Calculated properties

3R-tantalum carbosulfide [#166]; r²SCAN+rVV10; resistivity–mean free path product along the worst axis 127 ×10⁻¹⁶ Ω m²
monoclinic Rh$_{2}$BaP$_{2}$ [#15]; r2SCAN meta-GGA; resistivity–mean free path product along the worst axis 49.3 ×10⁻¹⁶ Ω m²
tetragonal Al$_{5}$Mn$_{2}$Hf [#139]; r2SCAN meta-GGA; resistivity–mean free path product along the worst axis 38.7 ×10⁻¹⁶ Ω m²; current spin polarisation P -8 %
hexagonal In$_{3}$Sc$_{5}$Sr [#193]; r2SCAN meta-GGA; resistivity–mean free path product along the worst axis 45.8 ×10⁻¹⁶ Ω m²; current spin polarisation P 10 %
orthorhombic In$_{4}$Ag$_{4}$Ca$_{3}$ [#71]; r2SCAN meta-GGA; resistivity–mean free path product along the worst axis 22.2 ×10⁻¹⁶ Ω m²
orthorhombic Zn$_{5}$Au$_{4}$Y$_{2}$ [#69]; r2SCAN meta-GGA; resistivity–mean free path product along the worst axis 47.0 ×10⁻¹⁶ Ω m²
tetragonal Ga$_{2}$CuNiLa [#129]; r2SCAN meta-GGA; resistivity–mean free path product along the worst axis 22.7 ×10⁻¹⁶ Ω m²
tetragonal IrRhLaSb$_{2}$ [#129]; r2SCAN meta-GGA; resistivity–mean free path product along the worst axis 45.6 ×10⁻¹⁶ Ω m²
Ca3Pd4Si2 [C2/m]; r2SCAN meta-GGA; resistivity–mean free path product along the worst axis 80.2 ×10⁻¹⁶ Ω m²
tetragonal Cu$_{3}$NiLa$_{2}$As$_{4}$ [#115]; r2SCAN meta-GGA; resistivity–mean free path product along the worst axis 55.4 ×10⁻¹⁶ Ω m²
monoclinic Pd$_{5}$TeSe$_{8}$ [#8]; r2SCAN meta-GGA; resistivity–mean free path product along the worst axis 64.6 ×10⁻¹⁶ Ω m²
tetragonal CuPd$_{2}$Mo [#123]; r2SCAN meta-GGA; resistivity–mean free path product along the worst axis 10.5 ×10⁻¹⁶ Ω m²
rhombohedral NpPa$_{4}$O$_{10}$ [#166]; r2SCAN meta-GGA; resistivity–mean free path product along the worst axis 601 ×10⁻¹⁶ Ω m²; current spin polarisation P 100 %
tetragonal Sr$_{2}$Rh$_{4}$GeBi$_{3}$ [#115]; r2SCAN meta-GGA; resistivity–mean free path product along the worst axis 38.6 ×10⁻¹⁶ Ω m²; current spin polarisation P 9 %
YbB2 [P6/mmm]; r2SCAN meta-GGA; resistivity–mean free path product along the worst axis 12.2 ×10⁻¹⁶ Ω m²
Pd3In2Sb [Cmcm]; r2SCAN meta-GGA; resistivity–mean free path product along the worst axis 15.8 ×10⁻¹⁶ Ω m²